First-principles data

francium potassium sodium antimonide FrKNaSb (P-3m1)
functional: PBEsol
Hill shear modulus: 7.46 GPa
Hill-averaged Young's modulus: 18.40 GPa
C11: 27.71 GPa
C12: 8.71 GPa
C13: 7.69 GPa